DFT results

## N2OTi2 [C2/m, no. 12]
GGA-PBEsol results
lowest zone-center optical phonon frequency (negative if imaginary): 141.7 cm⁻¹

## Ge4C [C2/m]
GGA-PBEsol results
lowest zone-center optical phonon frequency (negative if imaginary): 56.69 cm⁻¹

## La2Zn2Zr3 [R3m, no. 160]
GGA-PBEsol results
lowest zone-center optical phonon frequency (negative if imaginary): 62.00 cm⁻¹

## S5Sn4 [I4/m, no. 87], biaxially strained by +2.4% in the (110) plane
HSEsol results
remark: doubtful: the cells may differ in a second way, such as a distortion that only some of them made, so their differences needn't come from the stated change
lowest zone-center optical phonon frequency (negative if imaginary): -183.9 cm⁻¹